## SiO$_{2}$/4H-SiC(11-20), O atom (bonded to 3 Si at 1.67 to 1.79 Å; bonded to the added Si; 1.3 Å into the amorphous SiO2 from the interface) at Si on C's site (charge +2; 0.3 Å into the 4H-SiC from the interface) in a stack
r2SCAN ΔSCF on HSE06 geometries results
remark: atoms' shifts narrowly missed their lab check; one small model of the interface; includes a wider rearrangement of the stack; atoms move off their sites
O 1s chemical shift from the average binding energy in the bulk-like region of the amorphous SiO$_{2}$ in the absence of the defect: 1.79 eV